When the gas-phase dissociative ionization e⁻ + HfMe2 → HfMe⁺ + CH3 + 2 e⁻ is calculated with B2GP-PLYP-D3(BJ)//ωB97X-D3(BJ) (remark: not checked against measurements; the spin-orbit correction may lower a closed shell slightly too much), the thermochemical threshold at 0 K is 9.40 eV.